DFT results

At the HSE06@PBE level, a two-dimensional (2D) nanosheet of S<sub>2</sub>Sn shows an ionization energy of 7.32 eV.
According to PBE+D3(BJ), a two-dimensional (2D) nanosheet of InTe (parallel-stacked bilayer, Te on top of Te) has an ionization energy of 5.19 eV.